Computed values

Formula  Symmetry  Case  Method  Remark  Result
VReFe4  F-43m  under biaxial strain of -2% in the (001) plane  DFT-LDA  -  strain energy per atom 14.73 meV/atom; avg. in-plane stress (+ = tension) -10.84 GPa
HfPd8  I4/mmm  +3% uniaxial strain parallel to [001]  GFN1-xTB (tight binding)  -  strain energy per atom 3.453 meV/atom; uniaxial stress σ (positive in tension) 2.298 GPa
MgZn4Se2Te3  R3m  +2% uniaxial strain along [11-20], other dimensions held  MACE-MPA-0 (machine-learned potential)  -  strain energy per atom 2.568 meV/atom; uniaxial stress σ (positive in tension) 1.432 GPa
Ca5PdAg4  P4/mmm  +1% uniaxial strain parallel to [100]  PET-OMAD-S (machine-learned potential)  -  strain energy per atom 0.321 meV/atom; uniaxial stress σ (positive in tension) 0.435 GPa
YAP (YAlO3)  -  under biaxial strain of +2% in the (100) plane  PET-OMat-S (machine-learned potential)  -  strain energy per atom 9.238 meV/atom; avg. in-plane stress (+ = tension) 6.915 GPa
Cr2Fe5Pd3  P2/m  +2.25% shear strain between [001] and [010]  CHGNet 0.3.0 (machine-learned potential)  -  strain energy per atom 0.385 meV/atom; tangential stress 0.465 GPa
NaHg2GaS4  I-42m  under biaxial strain of +0.75% in the (001) plane  MACE-MPA-0+D3(BJ) (machine-learned potential)  -  strain energy per atom 0.229 meV/atom; avg. in-plane stress (+ = tension) 0.204 GPa
C2N2Te3  Pnma  +3.6% biaxial strain in the (100) plane, other dimensions held  r2SCAN+D3(BJ)  -  strain energy per atom 4.975 meV/atom; avg. in-plane stress (+ = tension) 0.761 GPa
4H hexagonal Ag  -  uniaxially strained by -3% along [0001], zero transverse strain  MACE-MPA-0 (machine-learned potential)  -  strain energy per atom 7.740 meV/atom; uniaxial stress σ (positive in tension) -4.822 GPa
C2Cl2FNS  P212121  under biaxial strain of +1.2% in the (001) plane  r2SCAN+rVV10  -  strain energy per atom 0.228 meV/atom; avg. in-plane stress (+ = tension) 0.159 GPa
B2 RuAl  Pm-3m  strained +3% in shear between [001] and [110]  PET-MAD-S 1.6 (machine-learned potential)  -  strain energy per atom 4.751 meV/atom; tangential stress 3.793 GPa
Ta2V3W  R-3m  under biaxial strain of -2% in the (11-20) plane  DFT-LDA  -  strain energy per atom 13.57 meV/atom; avg. in-plane stress (+ = tension) -7.591 GPa
C8H8OS2  P-1  under biaxial strain of +0.5% in the (001) plane  rVV10  -  strain energy per atom -0.040 meV/atom; avg. in-plane stress (+ = tension) 0.155 GPa
Ba2AuN  Cmcm  -1% biaxial strain in the (001) plane  MACE-MPA-0 (machine-learned potential)  -  strain energy per atom 1.228 meV/atom; avg. in-plane stress (+ = tension) -0.696 GPa
RbGaHf2O6  P4/mmm  under biaxial strain of +4.5% in the (110) plane  DFT (PBEsol)  doubtful: two programs disagree under PBEsol  strain energy per atom 51.94 meV/atom
BaTiS4  C2/c  (100)-plane biaxial strain: +2%, cell clamped out of plane  MACE-MPA-0 (machine-learned potential)  -  strain energy per atom 5.341 meV/atom; avg. in-plane stress (+ = tension) 1.473 GPa